Calculated properties

[r2SCAN+SOC] ytterbium(II) iodide (P-3m1, trigonal): valence spin splitting = 0.00 meV, valence spin splitting coefficient α = 0.00 eV Å, conduction spin splitting = 0.00 meV, conduction spin splitting coefficient α = 0.00 eV Å
[r2SCAN+SOC] C30H22N4O8 (P-1, triclinic): valence spin splitting = 0.00 meV, valence spin splitting coefficient α = 0.00 eV Å, conduction spin splitting = 0.00 meV, conduction spin splitting coefficient α = 0.00 eV Å